Calculated properties

compound	case	functional	nearest-neighbour Ir–N distance, charge state -1 [Å]	displacement of Ir from the lattice site in charge state -1 [Å]	nearest-neighbour Ir–N distance, charge state -2 [Å]	displacement of Ir from the lattice site in charge state -2 [Å]
c-BN	iridium at the boron position	r2SCAN	1.92	0.00	1.92	0.11